Simulation summary

Crystal & System & Functional & Remark & Result \\
\hline
bare Al(111) & W atom (in Cl4W; bonded to 4 Cl, and to 4 Al of the surface) of the adsorbed product of the step WCl5 → WCl4* + Cl*, coverage 0.91 per nm² & r2SCAN ΔSCF on r2SCAN+rVV10 geometries & not checked against measurements; the product may have lower forms; about the mean of a spin-split line; less sure for a transition metal in a compound & E$_{B}$(W 4f7/2) + Φ(adsorbate-free surface) − E$_{B}$(W 4f7/2 of W bonded to 6 F in gas-phase WF$_{6}$) -10.23 eV; W 4f7/2 binding-energy shift excluding final-state relaxation, with the pre-adsorption surface work function added (reference: W bonded to 6 F in gas-phase WF$_{6}$) -5.88 eV; final-state (FS) term of the W 4f7/2 CLS (ref. W bound to 6 F in WF$_{6}$ gas, adsorbate-free surface WF added) -4.35 eV \\
amorphous SiO2 with 4.1 OH per nm² & W atom (in a molecule with no bond to the surface; bonded to 6 Cl) of intact adsorbed WCl6, coverage 0.69 per nm² & PBEsol ΔSCF on r2SCAN+rVV10 geometries & not checked against measurements; one small patch, and a learned potential made the glass; the surface is metastable, as it has a lower form; less sure, as electrons probably drifted into a level that the hole pulls down; less sure for a transition metal in a compound & XPS chemical shift of W 4f7/2 vs. W bonded to 6 Cl in WCl$_{6}$(g) -0.63 eV \\
gaseous tungsten hexachloride (WCl6) & W atom (bonded to 6 Cl), isolated molecule & all-electron r2SCAN ΔSCF on r2SCAN+rVV10 geometries & its lab check passed, but lacked some of these elements; less sure for a transition metal in a compound & XPS chemical shift of W 4f7/2 vs. W bonded to 6 F in WF$_{6}$(g) -2.75 eV \\